Within RPBE, P bound to a monovacancy in cubic Co (Fm-3m, No. 225) (ferromagnetic, P next to 12 Co) is found to have a minimum P-Co distance of 2.52 Å and an off-centre distance of phosphorus from the closest ideal cobalt site (vacated) of 0.00 Å.
Within r2SCAN, interstitial P in cubic CoSi2 (Fm-3m, No. 225) (most stable site, P takes a site of Co and pushes that atom out, P next to 1 Co and 8 Si, host Co displaced off the lattice sites) is found to have a minimum P-Co distance of 2.12 Å, a minimum P-Si distance of 2.37 Å and an off-centre distance of phosphorus from the closest ideal cobalt site (vacated) of 0.19 Å.